First-principles data

Formula  Case  Functional  Remark  Arrhenius activation energy of the surface reaction starting from the adsorbed state at 250 °C [eV]  log10 of the surface reaction rate constant relative to the adsorbed state, k in s⁻¹, T = 250 °C  log10 of the reaction probability at 250 °C
β-Si3N4(0001) with 6.0 OH/nm² and 6.0 NH/nm²  reaction O-H* + HfCl4 → O-HfCl3* + HCl at a full inhibitor layer of (dimethylamino)trimethylsilane (bound by SiMe3(NMe2) + H* → SiC3H9* + C2H7N; 2.0 per nm²), less one molecule per cell,, A = 1.50 nm², P = 10 Pa  transition-state theory on optB88-vdW//r2SCAN+rVV10  not checked against measurements; from a constrained structure, not a true saddle; the slab has a lower form; with estimated vibrations  1.48  -1.2  -1.2